Simulation summary

Q: What does LDA on r2SCAN+rVV10 geometries give for a vacuum-separated HfO2 (111) slab containing 6 cation planes and constructed from the non-centrosymmetric orthorhombic structure (space group Pca2_1) (polar axis c, with 1 × (OH⁻ added on the positive face and H⁺ added on the negative face), doped with 2 La for Hf and 1 O vacancy per 45 Å² cell, dopants in the middle layers) (remark: not checked against measurements; sensitive to the arrangement of H; its sign can depend on which middle layer the dopants took)?
A: The doping-induced change in the vacuum level difference (positive polar surface minus negative polar surface) is 0.00 eV.

Task: estimate the LDA on r2SCAN+rVV10 geometries result for a free-standing (010) film of 6 cation layers cut from polar orthorhombic (Pca21) HfO2 (polar axis c, 2×1 cell, bare, doped with 1 Al for Hf and 1 interstitial H per 53 Å² cell, dopants in the middle layers) (remark: not checked against measurements; its sign can depend on which middle layer the dopants took).
Answer: vacuum-level step of the doped film minus that of the undoped film (each as the originally higher-level face minus the other) -0.48 eV

Task: estimate the PBEsol on r2SCAN+rVV10 geometries result for a vacuum-separated Hf0.5Zr0.5O2 (111) slab containing 6 cation planes and constructed from the non-centrosymmetric orthorhombic structure (space group Pca2_1) (polar axis c, Hf and Zr in alternate planes, with 1 × (OH⁻ added on the positive face and H⁺ added on the negative face), doped with 2 Y for Hf and 1 O vacancy per 45 Å² cell, dopants in the middle layers) (remark: not checked against measurements; the doped film is only metastable; sensitive to the arrangement of H; its sign can depend on which middle layer the dopants took).
Answer: doping-induced change in the vacuum level difference (positive polar surface minus negative polar surface) 0.08 eV

Q: What does LDA on r2SCAN+rVV10 geometries give for a free-standing wurtzite (P6_3mc) AlN(0001) slab with 7 cation layers (2×2 cell, with 3 × (OH⁻ added on the positive face and H⁺ added on the negative face), doped with 1 Y for Al per 33 Å² cell, dopants in the outermost cation layer at the polarization's negative face) (remark: not checked against measurements; includes a lasting rearrangement of the host; sensitive to the arrangement of H)?
A: The doping-induced change in the vacuum level difference (positive polar surface minus negative polar surface) is 1.73 eV.

Q: What does r2SCAN+rVV10 give for a substrate-free ZrO2 film 6 cation layers thick, cut parallel to the (-111) plane of the monoclinic P21/c crystal (with 2 H2O taken up on each face, doped with 1 Si for Zr per 44 Å² cell, dopants in the outermost cation layer) (remark: not checked against measurements; includes a lasting rearrangement of the host; sensitive to the arrangement of H)?
A: The vacuum-level step change ΔΔE_vac (doped minus undoped, dopant side minus opposite side) is 0.76 eV.

Task: estimate the r2SCAN+rVV10 result for a free-standing wurtzite (P6_3mc) ZnO(0001) slab with 7 cation layers (2×2 cell, with 2 × (OH⁻ added on the positive face and H⁺ added on the negative face), doped with 1 Mg for Zn per 36 Å² cell, dopants in the outermost cation layer at the polarization's positive face) (remark: not checked against measurements; sensitive to the arrangement of H).
Answer: doping-induced change in the vacuum level difference (positive polar surface minus negative polar surface) -0.12 eV

Q: What does PBEsol on r2SCAN+rVV10 geometries give for a free-standing (101) film of 6 cation layers cut from tetragonal (P42/nmc) Hf0.5Zr0.5O2 (indexed on a 3.6 × 3.6 × 5.2 Å cell, Hf and Zr in alternate planes, with 2 H2O taken up on each face, doped with 1 Sr for Hf and 1 O vacancy per 45 Å² cell, dopants in the middle layers) (remark: not checked against measurements; sensitive to the arrangement of H; its sign can depend on which middle layer the dopants took)?
A: The vacuum-level step of the doped film minus that of the undoped film (each as the originally higher-level face minus the other) is -0.06 eV.

Q: What does PBEsol on r2SCAN+rVV10 geometries give for a free-standing (001) film of 6 cation layers cut from polar orthorhombic (Pca21) ZrO2 (polar axis c, 1×2 cell, with 2 × (OH⁻ added on the positive face and H⁺ added on the negative face), doped with 2 Sm for Zr and 1 O vacancy per 53 Å² cell, dopants in the outermost cation layer at the polarization's positive face) (remark: not checked against measurements; includes a lasting rearrangement of the host; sensitive to the arrangement of H)?
A: The doping-induced change in the vacuum level difference (positive polar surface minus negative polar surface) is -0.22 eV.

Task: estimate the PBEsol on r2SCAN+rVV10 geometries result for a substrate-free HfO2 film 6 cation layers thick, cut parallel to the (-111) plane of the monoclinic P21/c crystal (with 2 H2O taken up on each face, doped with 1 Ti for Hf per 44 Å² cell, dopants in the outermost cation layer) (remark: not checked against measurements; sensitive to the arrangement of H).
Answer: vacuum-level step change ΔΔE_vac (doped minus undoped, dopant side minus opposite side) 0.14 eV